DFT results

Calculations on MoReS3Se in Pm with LDA (remark: doubtful: it includes the strain energy of another functional's geometry) yield a formation energy of -0.7 eV per atom.
Calculations on MnFe3 in P4/mmm with PBE (remark: doubtful: it includes the strain energy of another functional's geometry) yield a formation energy of 0.1 eV per atom.
With MACE-MPA-0 (machine-learned potential), we obtain for rhombohedral IrRuSi₄ in R-3m, no. 166 a formation energy of -0.4 eV per atom.
With r2SCAN, we obtain for trigonal GeSnC in P3m1, no. 156 a formation energy of 1.5 eV per atom.
With PBE, we obtain for cubic PbHfLaKO₆ in F-43m, no. 216 (remark: doubtful: it includes the strain energy of another functional's geometry) a formation energy of -2.3 eV per atom.
With TPSS, we obtain for tetragonal LiNaCl₂ in P4/mmm, no. 123 a formation energy of -1.8 eV per atom.
With PBEsol, we obtain for tetragonal AlInAsSb in P-4m2, no. 115 a formation energy of -0.2 eV per atom.
Calculations on hexagonal SnFe₂Si in P-6m2, no. 187 with revTPSS (remark: doubtful: it includes the strain energy of another functional's geometry) yield a formation energy of -0.1 eV per atom.
With PBEsol, we obtain for cubic NbSnO₃ in Pm-3m, no. 221 a formation energy of -2.0 eV per atom.
With PBEsol, we obtain for rhombohedral NbHfO₄ in R-3m, no. 166 a formation energy of -3.0 eV per atom.
Calculations on Ca3HfTi2O9 in P-3m1 with MACE-MPA-0 (machine-learned potential) yield a formation energy of -3.3 eV per atom.
With AM05, we obtain for rhombohedral Al₄Ni₃Co in R3, no. 146 (remark: doubtful: it includes the strain energy of another functional's geometry) a formation energy of -0.6 eV per atom.
With r2SCAN, we obtain for rhombohedral NbTaTi₂N₄ in R3m, no. 160 a formation energy of -1.5 eV per atom.
Calculations on trigonal AlGa₅In₂N₈ in P3m1, no. 156 with PET-MAD-S 1.6 (machine-learned potential) yield a formation energy of -0.6 eV per atom.
With PBE, we obtain for Sn2GeSiO8 in Cmm2 (remark: doubtful: it includes the strain energy of another functional's geometry) a formation energy of -1.7 eV per atom.
Calculations on monoclinic PbSnO₂ in Cm, no. 8 with rev-vdW-DF2 yield a formation energy of -1.3 eV per atom.
With LDA, we obtain for tetragonal In₃P₂As in I-4m2, no. 119 a formation energy of -0.2 eV per atom.
With PET-OMat-S (machine-learned potential), we obtain for InS in Fm-3m a formation energy of -0.4 eV per atom. As measured, InS (Pnnm) has a formation enthalpy of -138.1 kJ/mol (298.15 K).
With PBE, we obtain for tetragonal TiYRbO₄ in I4mm, no. 107 (remark: doubtful: it includes the strain energy of another functional's geometry) a formation energy of -2.8 eV per atom.
With LDA, we obtain for monoclinic SnMnS₂ in C2/m, no. 12 (remark: doubtful: it includes the strain energy of another functional's geometry) a formation energy of -0.5 eV per atom.
With vdW-DF-cx, we obtain for In4Al2N3P3 in Cm (remark: doubtful: it includes the strain energy of another functional's geometry) a formation energy of -0.3 eV per atom.
With PBE, we obtain for monoclinic NiPtTi₂Si₄ in Pm, no. 6 (remark: doubtful: it includes the strain energy of another functional's geometry) a formation energy of -0.5 eV per atom.
Calculations on rhombohedral SnHgCO in R3m, no. 160 with PBE yield a formation energy of 0.1 eV per atom.
Calculations on monoclinic Ge₃SiO₈ in Cc, no. 9 with PW91 (remark: doubtful: it includes the strain energy of another functional's geometry) yield a formation energy of -1.9 eV per atom.